First-principles data

[r2SCAN+U+rVV10] LiV2OF7 (P-4c2): net magnetic moment = 0.00 μB/atom
[r2SCAN+rVV10] monoclinic N2O4 (110) surface: surface energy = 0.16 J/m2
[r²SCAN] LiNO3 (R-3c): bulk modulus = 46 GPa; vs measured: bulk modulus 40 GPa
[r²SCAN] Er2MoO5 (P4_2/m) (remark: 4f levels left out): calculated band gap = 0.49 eV
[r²SCAN] ScTiVN3 (P3m1): shear modulus = 186 GPa, Young's modulus = 446 GPa
[r²SCAN] CrIrSi2 (P2_1): volume = 12.8 Å³/atom
[r²SCAN] Sr2Mg3O5 (C2/m): volume = 12.4 Å³/atom
[r2SCAN+rVV10] CTeO5 (P-1): density = 4.12 g/cm³, energy above competing phases = 44 meV/atom, cohesive energy = 4.62 eV/atom